Crystal  Case  Functional  Remark  NQCC C_Q for Ga-71 [MHz]
am-InGaZnO₄  Ga atom (bonded to 4 O; 3.91 Å from the defect) at an O vacancy (charge +2; the missing O was bonded to 2 Ga and 1 Zn; nearest metals Ga at 2.3 Å, Zn at 2.6 Å, Ga at 3.0 Å, Ga at 3.4 Å and Zn at 3.4 Å)  LAK on r2SCAN geometries  such values missed their lab check; a learned potential made the glass; the sign means little, as η is near 1  9.0